* Na$_{2}$Sr$_{2}$MoO$_{6}$ in C2/m, monoclinic: r2SCAN effective mass of holes in the b direction 6.1 m₀, effective mass of holes at 2° to the bc-plane normal 6.5 m₀, m* of holes at 2° from the c-axis 24 m₀
* C$_{18}$H$_{18}$Cl$_{2}$F$_{4}$N$_{2}$Pd in P-1, triclinic: r²SCAN+rVV10 hole mass m$_{h}$ at 11 degrees from [110] 20 m₀
* SrSi2O5 in Cmce: r2SCAN effective hole mass parallel to a 0.81 m₀, effective mass of holes in the b direction 6.9 m₀, c-axis hole effective mass 28 m₀
* Ba3V4O13 in C2/c: r2SCAN m* of holes at 2° from the c-axis 2.8 m₀, effective mass of holes at 2° to the bc-plane normal 28 m₀
* U$_{3}$O$_{7}$S in Pm, monoclinic: r²SCAN+U c-axis hole effective mass 22 m₀
* GeO2 in C2: r2SCAN hole mass m$_{h}$ at 5 degrees from [101] 3.2 m₀, effective mass of holes in the b direction 11 m₀, hole mass m$_{h}$ at 9 degrees from [10−1] 23 m₀
* RbNdW$_{2}$O$_{8}$ in C2/c, monoclinic: r2SCAN c-axis hole effective mass 3.0 m₀, m$_{h}$* normal to the bc plane 7.5 m₀, effective mass of holes in the b direction 32 m₀
* CaAgAlF$_{6}$ in P-31c, trigonal: r2SCAN ab-plane hole mass 8.9 m₀, c-axis hole effective mass 6.5 m₀
* CsSrTmBr$_{6}$ in P312, trigonal: r²SCAN+rVV10 ab-plane hole mass 14 m₀, c-axis hole effective mass 6.5 m₀
* CsHgCdF$_{6}$ in C2/m, monoclinic: r2SCAN effective hole mass along a direction tilted 7° from the normal to the a–b plane 4.1 m₀, effective mass of holes in the b direction 6.8 m₀, hole mass 7° off the a-axis 11 m₀
* FeIrBr$_{6}$ in P-31c, trigonal: r²SCAN+U+rVV10 ab-plane hole mass 3.9 m₀, c-axis hole effective mass 5.1 m₀
* CsBa$_{2}$PuO$_{6}$ in P2$_{1}$/c, monoclinic: r2SCAN effective mass of holes in the b direction 1.3 m₀, hole mass 12° off the a-axis 2.1 m₀, effective hole mass along a direction tilted 12° from the normal to the a–b plane 3.8 m₀
* NaInNpCl6 in P-31c: r²SCAN+rVV10 ab-plane hole mass 1.6 m₀, c-axis hole effective mass 1.0 m₀
* Ca$_{2}$V$_{3}$O$_{8}$ in C2/m, monoclinic: r²SCAN+U effective mass of holes in the b direction 1.8 m₀, m* of holes at 2° from the c-axis 10 m₀, effective mass of holes at 2° to the bc-plane normal 32 m₀
* In$_{3}$GaO$_{6}$ in Cmc2$_{1}$, orthorhombic: r2SCAN c-axis hole effective mass 0.80 m₀, effective mass of holes in the b direction 18 m₀, effective hole mass parallel to a 27 m₀
* ZnBeSe$_{2}$ in Pna2$_{1}$, orthorhombic: r2SCAN effective hole mass parallel to a 0.74 m₀, effective mass of holes in the b direction 0.80 m₀, c-axis hole effective mass 1.3 m₀
* GdLuCu$_{2}$O$_{2}$Te$_{2}$ in P4mm, tetragonal: r2SCAN ab-plane hole mass 0.37 m₀, c-axis hole effective mass 2.4 m₀
* YAl$_{6}$Si$_{18}$O$_{2}$N$_{30}$ in P1, triclinic: r2SCAN hole mass 11° off the a-axis 2.2 m₀, hole effective mass m$_{h}$* at 11° from the b* axis 3.6 m₀
* La$_{2}$MnFeO$_{6}$ in P-1, triclinic: r²SCAN+U hole mass m$_{h}$ at 22 degrees from [1−1−1] 3.4 m₀, hole mass m$_{h}$ at 21 degrees from [1−11] 4.9 m₀, hole mass m$_{h}$ at 3 degrees from [11−1] 23 m₀
* CaMgAmNbO$_{6}$ in Pc, monoclinic: r2SCAN hole mass m$_{h}$ at 20 degrees from [101] 3.4 m₀, hole mass m$_{h}$ at 15 degrees from [10−1] 5.5 m₀, effective mass of holes in the b direction 5.8 m₀
* AgCuNp$_{2}$O$_{8}$ in P-1, triclinic: r2SCAN hole effective mass m$_{h}$* at 22° from the b* axis 4.2 m₀, hole mass 22° off the a-axis 17 m₀
* RbAg$_{2}$HfF$_{8}$ in C2/m, monoclinic: r2SCAN hole mass 4° off the a-axis 6.8 m₀, effective hole mass along a direction tilted 4° from the normal to the a–b plane 9.1 m₀, effective mass of holes in the b direction 10 m₀
* Rb4CuAuP2 in C2/m: r²SCAN+rVV10 hole mass 9° off the a-axis 2.3 m₀, effective mass of holes in the b direction 2.4 m₀, effective hole mass along a direction tilted 9° from the normal to the a–b plane 2.9 m₀
* SrGeS$_{2}$ in Pmc2$_{1}$, orthorhombic: r2SCAN effective hole mass parallel to a 0.44 m₀, effective mass of holes in the b direction 0.75 m₀, c-axis hole effective mass 1.0 m₀
* RaP$_{3}$ in C2/m, monoclinic: r²SCAN+rVV10 effective mass of holes in the b direction 0.76 m₀, m* of holes at 13° from the c-axis 1.0 m₀, effective mass of holes at 13° to the bc-plane normal 3.1 m₀
* FrNbS$_{4}$ in C2/c, monoclinic: r²SCAN+rVV10 c-axis hole effective mass 0.99 m₀, effective mass of holes in the b direction 38 m₀, effective hole mass parallel to a 45 m₀
* FeV3Sb2(PO4)6 in P1: r²SCAN+U hole effective mass m$_{h}$* at 3° from the b* axis 4.5 m₀
* AgBiO2 in C2/m: r2SCAN effective hole mass along a direction tilted 23° from the normal to the a–b plane 1.8 m₀, effective mass of holes in the b direction 2.7 m₀, hole mass m$_{h}$ at 4 degrees from [10−1] 3.8 m₀
* Mg$_{5}$MnSb$_{4}$ in P3m1, trigonal: r²SCAN+rVV10 ab-plane hole mass 1.7 m₀, c-axis hole effective mass 0.21 m₀
* SmPS$_{4}$ in I4$_{1}$/acd, tetragonal: r2SCAN ab-plane hole mass 2.5 m₀, c-axis hole effective mass 1.3 m₀
* RaPtO$_{3}$ in P6$_{3}$mc, hexagonal: r2SCAN ab-plane hole mass 13 m₀, c-axis hole effective mass 1.3 m₀
* Cs$_{3}$AsO$_{4}$ in Pnma, orthorhombic: r2SCAN effective mass of holes in the b direction 3.7 m₀, c-axis hole effective mass 15 m₀, effective hole mass parallel to a 16 m₀